DFT results

1. hafnium monocarbide (HfC) in Fm-3m, cubic, on the lattice of NbC: PBE bulk modulus K 378 GPa [experiment: unstrained HfC (Fm-3m): bulk modulus = 241 GPa (298 K)]
2. ordered Hg0.2Mg0.8Te in I-4, tetragonal: PET-OMat-S (machine-learned potential) bulk modulus K 33 GPa
3. RuGe in Pm-3m, cubic: PBEsol bulk modulus K 236 GPa
4. Ge7C in Pmn21, orthorhombic: PBEsol bulk modulus K 79 GPa
5. ordered CsCl0.5Br0.5 in Fm-3m, cubic: r2SCAN bulk modulus K 17 GPa
6. Cu3Ni in Pm-3m, cubic: SevenNet-0 (machine-learned potential) bulk modulus K 151 GPa
7. ordered In0.2Ga0.8P in R3m, rhombohedral: PET-OMat-S (machine-learned potential) bulk modulus K 71 GPa
8. alpha-gallium(III) nitride: PBE bulk modulus K 171 GPa [experiment: bulk modulus = 210 GPa (hexagonal, Voigt average of measured single-crystal stiffnesses)]
9. hexagonal gadolinium(III) oxide in P-3m1, trigonal: CHGNet 0.3.0 (machine-learned potential) bulk modulus K 150 GPa [experiment: Gd2O3 (cubic C-type, Ia-3): bulk modulus = 118 GPa (Birch-Murnaghan fit with free pressure derivative 13.9, uncertainty 21 GPa, high-pressure XRD)]
10. beta-LiPb: PBEsol bulk modulus K 36 GPa
11. ScGaO3 in R32, rhombohedral: MACE-MPA-0 (machine-learned potential) bulk modulus K 177 GPa
12. zinc-blende aluminium phosphide in F-43m, cubic, on the lattice of GaP: PBEsol bulk modulus K 94 GPa [experiment: unstrained AlP (F-43m): bulk modulus = 95 GPa]
13. Al3PAs2 in Imm2, orthorhombic: PBE bulk modulus K 72 GPa
14. Na6LiAuS4 in C2/m, monoclinic: PET-MAD-S 1.6 (machine-learned potential) bulk modulus K 30 GPa
15. tantalum metal (Ta) in Im-3m, cubic: PBEsol bulk modulus K 209 GPa [experiment: bulk modulus = 192 GPa (bcc, single crystal, 300 K, adiabatic)]
16. Ge3Hf3N8 in P-6, hexagonal: PET-OMAD-S+D3(BJ) (machine-learned potential) bulk modulus K 130 GPa